Calculated properties

Formula; Symmetry; Functional; Result
Pr2Au5Zn5; Pmmm; r2SCAN+rVV10; "Wulff shape elongation 1.09; ECS flatness 1; percentage area of the main crystallographic form in the equilibrium habit 22 %; mean specific surface energy of the Wulff polyhedron 1.35 J/m2; energy of formation for a particle 5 nanometres in size -0.338 eV/atom; Wulff shape sphericity Ψ 0.97"
(10-11)-oriented Sc4SiN3 surface; P63/mmc; r²SCAN; surface formation energy 1.69 J/m2